Calculated properties

| Compound | Space group | Method | Result |
|---|---|---|---|
| CsKTe5 | Cm | r2SCAN+rVV10 | pressure derivative of the band gap -143 meV/GPa; theoretical band gap volume deformation potential 2.59 eV; theoretical derivative of the smallest direct gap with respect to ln V 3.30 eV; bulk modulus (K) 18.0 GPa |
| C8H4N2 | P21/c | r2SCAN+rVV10 | pressure derivative of the band gap -221 meV/GPa; theoretical band gap volume deformation potential 2.64 eV; theoretical derivative of the smallest direct gap with respect to ln V 2.64 eV; bulk modulus (K) 11.9 GPa |
| Cs<sub>2</sub>Al<sub>2</sub>O(AsO<sub>4</sub>)<sub>2</sub> | P-1 | r2SCAN | pressure derivative of the band gap 77.3 meV/GPa; theoretical band gap volume deformation potential -2.19 eV; theoretical derivative of the smallest direct gap with respect to ln V -2.11 eV; bulk modulus (K) 28.3 GPa |
| CuMnGaS<sub>4</sub> | P4<sub>1</sub>22 | r2SCAN | pressure derivative of the band gap 21.4 meV/GPa; theoretical band gap volume deformation potential -1.97 eV; theoretical derivative of the smallest direct gap with respect to ln V -1.54 eV; fractional change in magnetic moment per fractional change in volume 0.98; bulk modulus (K) 91.7 GPa |
| MnVF<sub>5</sub>·2H<sub>2</sub>O | Imma | r2SCAN+U | pressure derivative of the band gap -9.4 meV/GPa; theoretical band gap volume deformation potential 0.50 eV; theoretical derivative of the smallest direct gap with respect to ln V 0.55 eV; fractional change in magnetic moment per fractional change in volume 0.03; bulk modulus (K) 53.4 GPa |
| CuGaMo<sub>2</sub>O<sub>8</sub> | C2/c | r2SCAN | pressure derivative of the band gap -1.1 meV/GPa; theoretical band gap volume deformation potential 0.19 eV; theoretical derivative of the smallest direct gap with respect to ln V -0.81 eV; bulk modulus (K) 164 GPa |
| SrBiO<sub>2</sub>(NO<sub>3</sub>) | Cm | r2SCAN | pressure derivative of the band gap -80.1 meV/GPa; theoretical band gap volume deformation potential 3.75 eV; theoretical derivative of the smallest direct gap with respect to ln V 3.29 eV; bulk modulus (K) 46.9 GPa |
| C12H15ClO3 | P-1 | r2SCAN+rVV10 | pressure derivative of the band gap -45.8 meV/GPa; theoretical band gap volume deformation potential 0.58 eV; theoretical derivative of the smallest direct gap with respect to ln V 0.43 eV; bulk modulus (K) 12.7 GPa |
| Sn<sub>2</sub>P<sub>2</sub>O<sub>7</sub> | P-1 | r2SCAN+rVV10 | pressure derivative of the band gap -279 meV/GPa; theoretical band gap volume deformation potential 4.59 eV; theoretical derivative of the smallest direct gap with respect to ln V 4.59 eV; bulk modulus (K) 16.5 GPa |
| Sc2OSe2 | Ibam | r2SCAN | pressure derivative of the band gap -33.4 meV/GPa; theoretical band gap volume deformation potential 3.20 eV; theoretical derivative of the smallest direct gap with respect to ln V 2.30 eV; bulk modulus (K) 95.8 GPa |
| Sr<sub>2</sub>AgF<sub>6</sub> | P-1 | r2SCAN | pressure derivative of the band gap 4.0 meV/GPa; theoretical band gap volume deformation potential -0.23 eV; theoretical derivative of the smallest direct gap with respect to ln V 2.85 eV; fractional change in magnetic moment per fractional change in volume 0.15; bulk modulus (K) 57.9 GPa |
| CaTa<sub>2</sub>O<sub>3</sub>(PO<sub>4</sub>)<sub>2</sub> | C2/c | r2SCAN | pressure derivative of the band gap 49.9 meV/GPa; theoretical band gap volume deformation potential -4.64 eV; theoretical derivative of the smallest direct gap with respect to ln V -4.53 eV; bulk modulus (K) 93.1 GPa |